## monoclinic Ca2CoTeO6 [P21/c]
r2SCAN+U results
atomic volume: 11.8 A^3/atom

## (VxMn1−x)2O5 (x = 0.875) [Pmmn], random alloy
r2SCAN+rVV10 results
atomic volume: 12.3 A^3/atom